Simulation summary

HSE06 hybrid DFT run on GdTa3O9 (C2/m) finished: high-frequency dielectric constant = 4.81, refractive index (RI) = 2.19, refractive index anisotropy (Δn) = 0.121, reflectance in the transparent region below the gap = 0.139, electronic part of the polarisability (α_el) = 20.3 Å³ per formula unit
r2SCAN meta-GGA run on Li2CaTa2O7 (Cmcm) (remark: has imaginary modes) finished: high-frequency dielectric constant = 4.19, refractive index (RI) = 2.05, refractive index anisotropy (Δn) = 0.074, reflectance in the transparent region below the gap = 0.118, electronic part of the polarisability (α_el) = 16.9 Å³ per formula unit, maximum polar-mode LO frequency ω_LO = 932 1/cm
HSE06 hybrid DFT run on TlCuZrS3 (Cmcm) finished: high-frequency dielectric constant = 8.32, refractive index (RI) = 2.88, refractive index anisotropy (Δn) = 0.361, reflectance in the transparent region below the gap = 0.235, electronic part of the polarisability (α_el) = 22.1 Å³ per formula unit
HSE06 hybrid DFT run on Ba4GaTaO8 (Cmmm) finished: high-frequency dielectric constant = 3.95, refractive index (RI) = 1.99, refractive index anisotropy (Δn) = 0.011, reflectance in the transparent region below the gap = 0.109, electronic part of the polarisability (α_el) = 26.0 Å³ per formula unit
HSE06 hybrid DFT run on Co3O3(PO4) (R3m) finished: high-frequency dielectric constant = 5.09, refractive index (RI) = 2.26, refractive index anisotropy (Δn) = 0.227, reflectance in the transparent region below the gap = 0.149, electronic part of the polarisability (α_el) = 16.9 Å³ per formula unit
HSE06 hybrid DFT run on Sr3IrO6 (R-3) finished: high-frequency dielectric constant = 4.14, refractive index (RI) = 2.03, refractive index anisotropy (Δn) = 0.073, reflectance in the transparent region below the gap = 0.116, electronic part of the polarisability (α_el) = 19.4 Å³ per formula unit
r2SCAN and r2SCAN+rVV10 run on Ga2TeSe4 (I4/m) finished: high-frequency dielectric constant = 9.12, ε_ion = 9.04, refractive index (RI) = 3.02, refractive index anisotropy (Δn) = 0.504, reflectance in the transparent region below the gap = 0.253, electronic part of the polarisability (α_el) = 31.5 Å³ per formula unit
r2SCAN+U and HSE06 run on Ba3Fe3NbSi2O14 (P321) finished: high-frequency dielectric constant = 3.61, ε_ion = 10.9, refractive index (RI) = 1.90, refractive index anisotropy (Δn) = 0.091, reflectance in the transparent region below the gap = 0.096, electronic part of the polarisability (α_el) = 37.1 Å³ per formula unit